Calculated properties

DFT-PBEsol predicts that a two-dimensional (2D) nanosheet of SnBiSbTe₄ (strained -1% along both in-plane axes) has an energy relative to the unstrained cell of 1.505 meV/atom and a mean in-plane stress, positive in tension of -1.021 N/m. DFT-PBE gives cubic SrTiO3 (Pm-3m) (-1.6% biaxial strain in the (001) plane) an energy relative to the unstrained cell of 7.513 meV/atom and a mean in-plane stress, positive in tension of -6.092 GPa. DFT-r2SCAN predicts that monoclinic wolframite ScNbO₄ ((001) biaxial strain, ε = -2%) has an energy relative to the unstrained cell of 9.868 meV/atom and a mean in-plane stress, positive in tension of -6.534 GPa. GFN1-xTB (tight binding) predicts that Ge-III (under uniaxial strain of -0.75% in the [110] direction) has an energy relative to the unstrained cell of 0.358 meV/atom and a uniaxial stress, positive in tension of -0.681 GPa.